{"formula": "monoclinic (P21/c) ZrO2 with Lu on 6.25% of the cation sites and compensating vacancies on 1.56% of the O sites", "case": "clamped to the polar phase's (001) plane at +2% biaxial strain, in its own lowest orientation, one quasi-random Zr30Lu2O63 cell", "xc": "DFT (r2SCAN)", "remark": "not checked against measurements", "relative energy with respect to the ferroelectric Pca2_1 film [meV per formula unit]": -75.6}
{"formula": "zirconium silicate", "sg": "I4_1/amd", "case": "Cu at an interstitial site, in the most stable geometry along its diffusion pathway", "xc": "hybrid DFT (HSE06)", "remark": "the supercell may bias an open shell's anisotropy; not checked against measurements", "lowest of the three principal elastic dipole components, charge +2, Fermi level pinned to the VBM (positive = lattice dilation) [eV]": 7.1, "intermediate principal component of the defect elastic dipole in charge state +2, Fermi energy at the valence-band maximum, positive for a defect that expands the host [eV]": 10.9, "largest elastic dipole eigenvalue at charge +2, Fermi energy at the valence-band maximum (positive if the lattice expands) [eV]": 15.1}